Computed values

compound; symmetry; observed; theory; hole effective mass mh* harmonically averaged over directions [m_0]
wurtzite CdS; P63mc; hole mass 0.8 m_e (300 K); DFT (PBEsol); 0.306